First-principles data

compound; symmetry; system; functional; result
UPS; P4/nmm, No. 129; -; DFT (r2SCAN); "ωp 3.94 eV; √⟨v_F²⟩ 5.41 ×10⁵ m/s; figure of merit ρ0λ 25.8 ×10⁻¹⁶ Ω m²; lowest Drude plasma frequency 0.64 eV; ωp,max 4.80 eV; ρ × λ (best axis) 17.6 ×10⁻¹⁶ Ω m²"
CuAu3Ga; P-1, No. 2; -; DFT (r2SCAN); "size of the Ga NMR quadrupolar coupling CQ 15.2 MHz; highest NQR transition frequency for Ga 8.26 MHz"
Hf3Co2Au; P4/mmm, No. 123; -; DFT (r2SCAN); abs(m_spin) on Co (SOC) 1.52 μB
Sr3CaNi2; C2/m, No. 12; -; r2SCAN+rVV10; "mean Bader effective charge QB of Sr 0.81 e; mean Bader effective charge QB of Ca 0.69 e; mean Bader effective charge QB of Ni -1.56 e"
Y2CoPt; Pmc21, No. 26; -; DFT (r2SCAN); "average Bader volume per Y atom 16.5 Å³; average Bader volume per Co atom 23.6 Å³; average Bader volume per Pt atom 30.6 Å³"
Au2GeBr6; C2/c; -; r2SCAN+rVV10; "average Bader volume per Au atom 25.1 Å³; average Bader volume per Ge atom 13.2 Å³; average Bader volume per Br atom 38.0 Å³"
Sc8Ge3SiTe4; R-3m; -; DFT (r2SCAN); D(EF) 0.13 per eV per atom
AgCo2F12; P-1, No. 2; -; r2SCAN+U+rVV10; conduction-band effective mass 3.90 m_0
TiPtZn; P-62m, No. 189; -; DFT (r2SCAN); "reflectivity for light of wavelength 450 nm 53 %; reflectivity for light of wavelength 550 nm 55 %; reflectivity for light of wavelength 633 nm 58 %; reflectivity for light of wavelength 650 nm 58 %"
YMgSn2; I-42m, No. 121; 119Sn Mössbauer spectrum; DFT (r2SCAN); ⟨δ⟩ relative to CaSnO3 or SnO2 2.05 mm/s
Zr8C3N2; C2/m, No. 12; -; DFT (r2SCAN); "average Bader volume per Zr atom 16.6 Å³; average Bader volume per C atom 14.9 Å³; average Bader volume per N atom 13.0 Å³"
Rh4AsP; P4/mmm, No. 123; -; DFT (r2SCAN); "real part of the dielectric function at 633 nm 0.99; dielectric loss factor ε″ at 633 nm wavelength 16"